First-principles data

GGA-PBEsol predicts that rhombohedral KNbO3 (R3m) (-0.75% uniaxial strain along [1-100]) has an energy relative to the unstrained structure of 0.311 meV/atom and a uniaxial stress (tension positive) of -0.940 GPa.
DFT-LDA gives Al<sub>3</sub>InP<sub>2</sub>Sb<sub>2</sub> (Cm) (+2% biaxial strain in the (001) plane) an energy relative to the unstrained structure of 6.807 meV/atom and an average in-plane stress (tensile positive) of 2.146 GPa.
vdW-DF gives BiSbSTeSe (Cm) (+2% biaxial strain in the (100) plane) an energy relative to the unstrained structure of 4.766 meV/atom and an average in-plane stress (tensile positive) of 1.083 GPa.
Stillinger-Weber (force field) predicts that zinc-blende cadmium selenide (-1% uniaxial strain along [110]) has an energy relative to the unstrained structure of 0.710 meV/atom and a uniaxial stress (tension positive) of -0.824 GPa.
GFN1-xTB (tight binding) predicts that Ga<sub>3</sub>InP<sub>4</sub> (P3m1) (-3.6% biaxial strain in the (10-10) plane) has an energy relative to the unstrained structure of 28.50 meV/atom and an average in-plane stress (tensile positive) of -5.651 GPa.
rev-vdW-DF2 gives HfZnN<sub>2</sub> (P3m1) (+3% uniaxial strain along [0001]) an energy relative to the unstrained structure of 10.75 meV/atom and a uniaxial stress (tension positive) of 9.605 GPa.
r²SCAN gives TaRu5Si4 (P4/mmm) (+1.5% biaxial strain in the (110) plane) (remark: doubtful) an energy relative to the unstrained structure of 6.803 meV/atom.
MACE-MPA-0+D3(BJ) (machine-learned potential) gives AlInPAs (Pmm2) (-2.4% biaxial strain in the (010) plane) an energy relative to the unstrained structure of 12.88 meV/atom and an average in-plane stress (tensile positive) of -3.603 GPa.
rVV10 predicts that sulfur trioxide (P2<sub>1</sub>/c) (+1.5% shear strain between [001] and [010]) has an energy relative to the unstrained structure of 0.071 meV/atom and a shear stress component of 0.112 GPa.
GGA-PBEsol gives Zn<sub>3</sub>Cd<sub>3</sub>SeTe<sub>5</sub> (P3m1) (+2% uniaxial strain along [0001]) an energy relative to the unstrained structure of 2.664 meV/atom and a uniaxial stress (tension positive) of 1.436 GPa.
r²SCAN predicts that Zn3Al (C2/m) (-2% biaxial strain in the (010) plane) (remark: doubtful: the k-mesh, or the interpolation on it, may be too coarse) has an energy relative to the unstrained structure of 4.040 meV/atom and an average in-plane stress (tensile positive) of -1.643 GPa.
r²SCAN gives GeSiC<sub>2</sub> (P-4m2) (+2.4% biaxial strain in the (001) plane, other dimensions held) an energy relative to the unstrained structure of 18.84 meV/atom and an average in-plane stress (tensile positive) of 10.90 GPa.